solid LiMg(hmds)3, molecular solid crystallizing in P-1, primitive cell containing 2 formula units | rev-vdW-DF2 | mean Mg-N bond length: 2.078 Å | mean Li-N bond length: 2.008 Å | mean bridged Li-Mg distance: 2.645 Å | shortest intermolecular H-H contact: 2.07 Å | shortest intermolecular C-H contact: 2.86 Å | shortest intermolecular C-C contact: 3.57 Å